Computed values

According to ωB97M-V//ωB97X-D3(BJ), the gas-phase ion-pair formation e⁻ + InMe(OSiMe3) → InMe⁺ + OSiMe3⁻ + e⁻ (remark: not checked against measurements) has a 0 K thermochemical limit for the reaction of 7.15 eV.
According to hybrid DFT (HSE06), the F-H pair (F_O–Hᵢ) in HfZrO₄ [Pc] (polar orthorhombic phase, Hf and Zr in alternate (001) planes, charge +1, spin 1/2, on the O site with 1 Hf and 2 Zr at a mean 2.11 Å, about C1 symmetry, nucleus: Hf with 7 O at 2.05 to 2.24 Å, 3.4 Å from the atom with the most spin) (remark: this charge is never the stable one) has an atomic spin population (Voronoi partitioning) of 0.017 electrons, a net s-electron spin within the atom's projector augmented-wave sphere of 0.001 electrons and a d-projected spin magnetization within the atom's PAW sphere of 0.016 electrons.
At the PBEsol ΔSCF on r²SCAN+rVV10 geometries level, a Cl atom (bonded to Cl, and to Hf of the surface) of intact adsorbed Cl2 on hydroxylated (1̄11) surface of monoclinic HfO₂ with 2.3 terminal and 2.3 bridging OH groups per nm² (coverage = 0.76/nm2) (remark: not checked against measurements; less sure, as electrons probably drifted into a level that the hole pulls down) shows a Cl 2p3/2 core-level shift with respect to Cl bound to another Cl in gaseous Cl₂ of -2.46 eV.
At the ωB97M-V//ωB97X-D3(BJ) level, electron-attachment-induced SH loss from gas-phase BBr₂(SH) giving BBr₂⁻ (remark: not checked against measurements) shows a 0 K thermochemical limit for the reaction of 2.84 eV.
According to LAK ΔSCF on r²SCAN geometries, an O atom (of a hydroxyl; neighbours Zn at 2.02 Å (which has 4 O), In at 2.19 Å (6 O); H at 0.993 Å; 0.99 Å from the defect) at interstitial H (charge -1; as a hydroxyl; nearest metals Zn at 2.5 Å, Zn at 2.5 Å, Zn at 2.6 Å, In at 2.6 Å and In at 2.6 Å) in amorphous InZnO_x (In/Zn = 1/1) (remark: a learned potential made the glass; metals trap two of the electrons, and in HSE06 such forms are almost never as stable as charge +1; without the cell's charged background, about 0.2 eV higher per unit of positive charge) has an O 1s core-level binding energy shift relative to the O average in the defect-free film of 0.56 eV.
According to transition-state theory on r²SCAN+rVV10, the reaction SiH3CH3(g) → SiH2CH3* + H* (dissociative adsorption) at two neighbouring top atoms (bare Si and bare Si) on Si(111) surface with all other surface sites capped by H (surface supercell of 1.15 nm²) (remark: this method missed its lab check on barriers) has a log10 r (r in s⁻¹ per free site), from the gas phase at 1 Torr and 400 °C of 2.5, a log10 r (r in s⁻¹ per free site), from the gas phase at 1 Torr and 600 °C of 2.4, a log10 r (r in s⁻¹ per free site), from the gas phase at 1 Torr and 800 °C of 2.4, a log10 r (r in s⁻¹ per free site), from the gas phase at 1 Torr and 1000 °C of 2.5, a log10[k(400 °C)/s⁻¹], starting from the adsorbed state of 10.9 and a log10[k(600 °C)/s⁻¹], starting from the adsorbed state of 11.1.
At the r²SCAN with semicore states level, a Ga atom (bonded to 4 O at 1.80 to 1.88 Å) in a-InGaZnO₄ cooled at a rate of 270 × 10¹² K/s (quenched structure 8, no defects) (remark: such values missed their lab check; a learned potential made the glass) shows a ⁷¹Ga quadrupolar coupling constant C_Q of -17.7 MHz.
At the ωB97M-V//ωB97X-D3(BJ) level, electron-attachment-induced NH₂ loss from gas-phase RuCl₃(NH₂) giving RuCl₃⁻ (remark: not checked against measurements) shows a 0 K thermochemical limit for the reaction of -1.41 eV.
According to r²SCAN on HSE06 geometries, the vacancy-vacancy pair (V_B–V_N) in BN [F4̄3m] (charge +1, spin 1/2, about Cs symmetry, nucleus: B with 4 N at 1.52 to 1.59 Å, 1.52 Å from the atom with the most spin) has a ¹¹B nuclear quadrupole coupling eQV_zz/h of 0.46 MHz and an atomic spin population (Voronoi partitioning) of -0.009 electrons.
At the optB88-vdW//rev-vdW-DF2 level, CH₂CHC(C)O on Mo(321) (remark: the same calculation in rev-vdW-DF2 missed its lab check) shows a ΔEf (vs. CH₄(g), H₂O(g), H₂(g)) of 2.22 eV.
At the r²SCAN+rVV10 level, diffusion of the Co vacancy along the coincidence interface of Si-terminated CoSi2(111) with two sheets of graphene (matched at 3:7 surface cells, rotated by 10.9°, graphene strained by 0.1% and 0.1%) (remark: the same calculation in r2SCAN missed its lab check; an idealized interface; the saddle's electronic state is unsure) shows a diffusion barrier along [1̄01] of 1.80 eV, a diffusion barrier along [12̄1] of 1.80 eV, a lowest activation energy for migration along the boundary minus that in the bulk of -0.86 eV and a migration barrier in the easiest direction minus the bulk's, plus the segregation energy of -1.27 eV.
According to scalar-relativistic Hartree-Fock, a single gas-phase pair of neutral Na and Se atoms (lowest electronic state found, classical scattering, repulsive part of the potential, vs. center-of-mass energy) (remark: not checked against measurements) has a σMT(E = 100 eV) of 2.99 Å², a σMT(E = 300 eV) of 1.75 Å², a σMT(E = 1000 eV) of 0.862 Å² and a σMT(E = 3000 eV) of 0.390 Å².